{"formula": "alpha-quartz silica", "sg": "P3_221, No. 154", "case": "carbon dopant on an oxygen site next to a carbon dopant on a silicon site, charge +1, spin 1/2, about C1 symmetry, nucleus: Si with 3 O at 1.60 to 1.62 Å and 1 C at 1.93 Å, 1.93 Å from the atom with the most spin", "xc": "PBEsol on HSE06 geometries", "remark": "the isotropic part lacks core polarization", "Fermi-contact hyperfine coupling a for silicon-29 [MHz]": 33.5, "anisotropic HF interaction constant b for ²⁹Si (defined by A∥ = a + 2b) [MHz]": 1.20}
{"formula": "4H-silicon carbide", "case": "titanium dopant on a silicon site, 4H polytype, charge -1, spin 1/2, on the quasi-cubic site of Si, about C1 symmetry, nucleus: Si with 4 C at 1.84 to 1.91 Å, 3.02 Å from the atom with the most spin", "xc": "DD-PBE0 on HSE06 geometries", "remark": "not fully relaxed; sensitive to the k-mesh; rough, as it's sensitive to the k-mesh; the isotropic part lacks core polarization", "Fermi-contact hyperfine coupling a for silicon-29 [MHz]": -48.1, "anisotropic HF interaction constant b for ²⁹Si (defined by A∥ = a + 2b) [MHz]": -0.97}
{"formula": "diamond cubic Si", "sg": "Fd-3m", "case": "Au on Si's site next to interstitial F, charge +1, spin 1/2, about Cs symmetry, nucleus: Si with 3 Si at 2.34 Å and 1 Au at 2.46 Å, with the most spin", "xc": "PBEsol on HSE06 geometries", "remark": "the isotropic part lacks core polarization", "Fermi-contact hyperfine coupling a for silicon-29 [MHz]": -58.6, "anisotropic HF interaction constant b for ²⁹Si (defined by A∥ = a + 2b) [MHz]": -26.0}
{"formula": "β-silicon nitride", "case": "iron interstitial, charge 0, spin 1, about S6 symmetry, nucleus: Si with 4 N at 1.73 to 1.74 Å, 4.53 Å from the atom with the most spin, mean of 6 alike", "xc": "PBEsol on HSE06 geometries", "remark": "the isotropic part lacks core polarization", "Fermi-contact hyperfine coupling a for silicon-29 [MHz]": 0.91, "anisotropic HF interaction constant b for ²⁹Si (defined by A∥ = a + 2b) [MHz]": -0.24}
{"formula": "zinc-blende SiGe", "sg": "F-43m", "case": "Cu on Si's site, an ordered alloy, charge -2, spin 1/2, about Cs symmetry, nucleus: Si with 4 Ge at 2.39 to 2.41 Å, 5.96 Å from the atom with the most spin", "xc": "DD-PBE0 on HSE06 geometries", "remark": "the isotropic part lacks core polarization", "Fermi-contact hyperfine coupling a for silicon-29 [MHz]": -7.55, "anisotropic HF interaction constant b for ²⁹Si (defined by A∥ = a + 2b) [MHz]": -1.86}
{"formula": "sinoite (disilicon dinitride oxide)", "case": "fluorine dopant on an oxygen site next to a nitrogen vacancy, charge +1, spin 1/2, about C1 symmetry, nucleus: Si with 2 N at 1.72 to 1.73 Å, 2.65 Å from the atom with the most spin", "xc": "DD-PBE0 on HSE06 geometries", "remark": "this charge is never the stable one; the isotropic part lacks core polarization", "Fermi-contact hyperfine coupling a for silicon-29 [MHz]": 118, "anisotropic HF interaction constant b for ²⁹Si (defined by A∥ = a + 2b) [MHz]": -21.5}